bare Cu2O(111), surface Cu atom (bonded to O, and to Cl of the adsorbate; 0.6 Å below the adsorbate-free surface's top heavy atom) beside reacted SiH2Cl2 (split into ClH2Si (on Cu and O) and Cl (on Cu)), coverage 0.81 per nm² | r2SCAN+rVV10 (remark: another termination may be more stable; the surface is metastable, as it has a lower form; includes a rearrangement of the slab; other products may be lower) | bond length Cu-O: 1.89 Å | bond length Cu-Cl (to the adsorbate): 2.23 Å